orthorhombic Ti5VIr6 (#71) | PET-OMat-S (machine-learned potential) | bulk modulus: 223 GPa
monoclinic Ba3NiRu2Ir3Sb4As2 (#5) | PET-OMat-S (machine-learned potential) | bulk modulus: 63 GPa
rhombohedral Ni6Ga8Al (#148) | MACE-MPA-0 (machine-learned potential) | bulk modulus: 126 GPa
Cs2KRbTe2Se4 (Cm) | PET-OMAD-S (machine-learned potential) | bulk modulus: 18 GPa
hexagonal ZrNbW2N4 (#187) | DFT-PBEsol | bulk modulus: 339 GPa
monoclinic Ba2CaPbSe4 (#10) | MACE-MPA-0 (machine-learned potential) | bulk modulus: 41 GPa
monoclinic Na3AgAu2C6 (#12) | DFT-r2SCAN | bulk modulus: 48 GPa
MgWRh2 (P4/mmm) | DFT (LDA) | bulk modulus: 195 GPa
trigonal Mn2SnF6 (#162) | PET-OMat-S (machine-learned potential) | bulk modulus: 61 GPa
monoclinic Be2Si2AsP3 (#5) | DFT-PBEsol | bulk modulus: 94 GPa
orthorhombic V3Mo2Sn (#65) | MACE-MPA-0 (machine-learned potential) | bulk modulus: 182 GPa
tetragonal CoPt3 (#139) | DFT-PBEsol | bulk modulus: 266 GPa
monoclinic Bi4S5Se (#12) | PET-OMat-S+D3(BJ) (machine-learned potential) | bulk modulus: 34 GPa
HfCrFeAl (F-43m) | MACE-MPA-0 (machine-learned potential) | bulk modulus: 137 GPa
Mn4CuS8 (F-43m) | PET-OMat-S (machine-learned potential) (remark: not the ground state) | bulk modulus: 62 GPa
orthorhombic Ti4Cu5Ag (#65) | EAM (force field) (remark: doubtful: it relaxed to a cell whose proportions differ from the given one's by over 8%) | bulk modulus: 111 GPa